MoW₃Se₅Te₃ (P3m1) | rev-vdW-DF2 (remark: doubtful) | hole conductivity effective mass (directional harmonic mean) 1.255 m₀
Bi2InGaO6 (P-6m2), at 1.5 GPa | DFT-PBEsol | hole conductivity effective mass (directional harmonic mean) 1.308 m₀
AlGaO₃ (R32) | DFT-PBEsol | hole conductivity effective mass (directional harmonic mean) 1.484 m₀
PbCaTi2O6 (Pmm2) | DFT-PBE (remark: doubtful) | hole conductivity effective mass (directional harmonic mean) 1.415 m₀
GaB₄N₃P₂ (R3m) | r2SCAN+rVV10 (remark: doubtful: the gap is so narrow that the bands may be inverted) | hole conductivity effective mass (directional harmonic mean) 0.359 m₀
Mo₂TlScO₈ (P3̄m1), uniaxial strain ∥ [0001]: +2.4%, transverse dimensions constant | DFT (LDA) (remark: doubtful) | hole conductivity effective mass (directional harmonic mean) 2.700 m₀
PtHfS₂Se₂, two-dimensional structure | DFT (r2SCAN) | hole conductivity effective mass (directional harmonic mean) 0.359 m₀
HfZrSi2O8 (I-4m2) | DFT-PBE | hole conductivity effective mass (directional harmonic mean) 2.499 m₀
Mo₃WS₇Se (P3m1), (0001)-plane biaxial strain: +2%, cell clamped out of plane | PBE+D3(BJ) (remark: doubtful: the gap is so narrow that the bands may be inverted) | hole conductivity effective mass (directional harmonic mean) 0.825 m₀
AlIn₂Sc₃N₆ (C2/m), +1.5% (001) biaxial strain | DFT (LDA) | hole conductivity effective mass (directional harmonic mean) 0.617 m₀
Ge2NPO (Cc) | DFT-PBEsol (remark: doubtful) | hole conductivity effective mass (directional harmonic mean) 1.528 m₀
CsLi3S2 (P-3m1) | WC | hole conductivity effective mass (directional harmonic mean) 2.549 m₀ | Hill shear modulus 4.31 GPa | Young's modulus (Voigt–Reuss–Hill average) 11.08 GPa | elastic modulus C11 16.69 GPa | elastic modulus C12 8.17 GPa
In2SnSiO7 (Cm) | DFT-PBEsol (remark: doubtful) | hole conductivity effective mass (directional harmonic mean) 2.027 m₀
Ge4S2SeTe (Pm), +2% biaxial strain in the (001) plane | rSCAN | hole conductivity effective mass (directional harmonic mean) 0.793 m₀
ZrHfGe₂O₈ (Cm) | DFT-PBE (remark: doubtful) | hole conductivity effective mass (directional harmonic mean) 4.648 m₀
BaSrF2Cl2 (Imma), +1% uniaxial strain along [010] | DFT-PBE | hole conductivity effective mass (directional harmonic mean) 1.555 m₀ | E_strain 0.265 meV per atom | stress along the uniaxial loading direction (positive for tension) 0.476 GPa
Zn₈S₂Se₃Te₃ (Pm), -1.5% (001) biaxial strain | DFT-PBE | hole conductivity effective mass (directional harmonic mean) 0.251 m₀ | E_strain 4.125 meV per atom | average in-plane normal stress (+ tensile, − compressive) -1.739 GPa
Lu2Si2O7 (P21/m) | DFT-PBEsol (remark: doubtful) | hole conductivity effective mass (directional harmonic mean) 2.623 m₀
Zn₃Pb₅S₇Se (P3m1) | DFT-PBE | hole conductivity effective mass (directional harmonic mean) 1.700 m₀
K₆O₂BrI (P4/mmm) | DFT (LDA) | hole conductivity effective mass (directional harmonic mean) 1.161 m₀
Mo₂SSe₂Te (P3m1), (0001)-plane biaxial strain: +1.5%, cell clamped out of plane | DFT (LDA) | hole conductivity effective mass (directional harmonic mean) 0.904 m₀
h-BN (P63/mmc), -0.75% biaxial strain in the (0001) plane | DFT (r2SCAN) (remark: doubtful) | hole conductivity effective mass (directional harmonic mean) 0.971 m₀
SbPO₅ (C2/c), sheared by +3.6% between the [010] and [100] axes | DFT (LDA) (remark: doubtful) | hole conductivity effective mass (directional harmonic mean) 2.869 m₀
Pb2HfTiO6 (Amm2) | DFT (r2SCAN) | hole conductivity effective mass (directional harmonic mean) 0.584 m₀
PbCdCs₂I₆ (Fm3̄m) | DFT (LDA) | hole conductivity effective mass (directional harmonic mean) 0.444 m₀ | Hill shear modulus 9.51 GPa | Young's modulus (Voigt–Reuss–Hill average) 25.36 GPa | elastic modulus C11 50.38 GPa | elastic modulus C12 12.76 GPa
Pb2OF2 (Cmmm) | DFT (r2SCAN) | hole conductivity effective mass (directional harmonic mean) 0.800 m₀
TiSi3O8 (P-4m2), +2% uniaxial strain along [001] | PBEsol+D3(BJ)-ATM (remark: doubtful) | hole conductivity effective mass (directional harmonic mean) 1.533 m₀
GaIn₃S₄, two-dimensional structure, -0.5% equibiaxial in-plane strain | DFT (r2SCAN) (remark: doubtful) | hole conductivity effective mass (directional harmonic mean) 3.887 m₀
Ti₂SrBaO₆ (P4mm), uniaxial strain ∥ [110]: +1.6%, transverse dimensions constant | revPBE (remark: doubtful) | hole conductivity effective mass (directional harmonic mean) 1.206 m₀
MgSc₂O₄ (R3m) | DFT (r2SCAN) | hole conductivity effective mass (directional harmonic mean) 1.044 m₀
RbCaI3 (Pnma) | revPBE | hole conductivity effective mass (directional harmonic mean) 0.776 m₀
ZnPbO₂ (P4mm), under uniaxial strain of +1.2% in the [110] direction | mBJ (remark: doubtful) | hole conductivity effective mass (directional harmonic mean) 0.943 m₀